According to r2SCAN+rVV10, HfSe3 (001) deposited on Si3Ge (112) [diamond structure (110)] has an interfacial work of separation of 1.62 J m⁻², a shortest distance across the interface of 2.23 angstrom and an interface dipole Δ of 0.11 eV.
According to r2SCAN+rVV10, NbGe2 (10-10) deposited on ZnCN2 (110) has a shortest distance across the interface of 2.09 angstrom and an interface dipole Δ of -1.07 eV.
At the r2SCAN+rVV10 level, TiC (100) deposited on NdGaO3 (001) shows a shortest distance across the interface of 1.46 angstrom and an interface dipole Δ of 0.50 eV.
According to r2SCAN+rVV10, a film of Pd (001) on Al-terminated γ-LiAlO2-type LiAlO2 (101) has an interface spacing of 1.79 angstrom.